With r2SCAN+rVV10, we obtain for HBr-covered Si(100), 3.4 molecules/nm² adsorbed on the clean p(2×2) buckled-dimer reconstruction (surface area of 1.18 nm² per cell) a number of broken back bonds in the cell of 0.0.
Calculations on hydroxylated α-Al2O3(0001), with 15.3 bridging OH per nm², after adsorbing 4.4 HF per nm² (1.37 nm² cell) with r2SCAN+rVV10 (remark: a rebuilt layer, which a real surface needn't reach) yield a number of broken back bonds in the cell of 12.